Computed values

Task: estimate the DFT-r2SCAN result for MgAl3 in P6_3/mmc.
Answer: volume 17.3 Å³ per atom

Task: estimate the r2SCAN+rVV10 result for K3Mn2H2Cl5 in Immm.
Answer: formation energy -1.53 eV per atom

Q: What does DFT-r2SCAN give for the (211) facet of pyrochlore Mn2In2O7?
A: The surface energy is 1.80 J/m².

Q: What does r2SCAN+rVV10 give for Cs2Ag2TiTe4 in P4_2/mcm?
A: The volume is 35.2 Å³ per atom.

Task: estimate the DFT-r2SCAN result for the (110) surface of Sr3Mg3Sb4 in I-43d.
Answer: surface energy 0.26 J/m²

Task: estimate the r2SCAN+rVV10 result for RbY2Te3 in P6_3/mmc.
Answer: shear modulus 21 GPa and Young's modulus 54 GPa

Task: estimate the DFT-r2SCAN result for Y7H2O7F5 in R3.
Answer: magnetic moment 0.00 μB per atom

Q: What does DFT-r2SCAN give for IrMoO6 in P21/c?
A: The volume is 12.7 Å³ per atom.

Q: What does DFT-r2SCAN give for Ba2Mg2Zn2B3As4N3 in P321?
A: The magnetic moment is 0.00 μB per atom.

Q: What does DFT-r2SCAN give for CeZr5N8 in Pmn2_1?
A: The density is 6.47 g/cm³, the energy above competing phases is 30 meV/atom and the cohesive energy is 6.81 eV/atom.

Task: estimate the DFT-r2SCAN result for ZnIn2SnN4 in Pmn2_1.
Answer: density 6.72 g/cm³, energy above competing phases 6 meV/atom and cohesive energy 3.67 eV/atom

Task: estimate the DFT-r2SCAN result for wurtzite CdO in P63mc.
Answer: bulk modulus 100 GPa
When CdO (halite, Fm-3m) is measured, the bulk modulus is 148 GPa (static compression).